Calculated properties

## Be3ZnSTeSe2 [Cm], (010) surface, 11.4 Å film
HSE06@PBE results
valence band maximum below the vacuum level: 6.36 eV

## orthorhombic Ge₂N₂O(010) [Cmc2₁], 5.8 Å thick layer
DFT-PBE results
valence band maximum below the vacuum level: 6.39 eV